{"compound": "amorphous GeS2 network", "system": "reaction Ge-S + NH3 → Ge-NH2 + H-S of one molecule with one Ge-S bond, in the product structure for one 2.15 Å bond of the attacked GeS3 unit, selected for low transition-state energy, the leaving S bridging 2 Ge at an angle of 105°", "method": "r²SCAN+rVV10", "remark": "a learned potential made the glass; other bonds change too", "Bader charge of the attacked Ge [e]": 1.60, "Bader charge of the leaving S [e]": -0.35, "Bader charge of the molecule's N [e]": -1.33, "Bader charge of the transferred H [e]": 0.02}
{"compound": "amorphous GeSe2 network", "system": "reaction Ge-Se + HCl → Ge-Cl + H-Se of one molecule with one Ge-Se bond, in the final state of the reaction at Ge in 4-fold Se coordination, cleaving a typical 2.36 Å bond to Se that linked 2 Ge at an angle of 102°", "method": "r²SCAN+rVV10", "remark": "a learned potential made the glass", "Bader charge of the attacked Ge [e]": 1.18, "Bader charge of the leaving Se [e]": -0.17, "Bader charge of the molecule's Cl [e]": -0.56, "Bader charge of the transferred H [e]": -0.02}